First-principles data

- ordered ZnS0.8Te0.2 in I-4: Stillinger-Weber (force field) C44 34.18 GPa, isotropic Poisson ratio (VRH) 0.329, longitudinal sound speed in the polycrystalline material 5.122 km s⁻¹, polycrystalline shear wave velocity 2.585 km s⁻¹, Debye temperature from elastic constants 309.8 K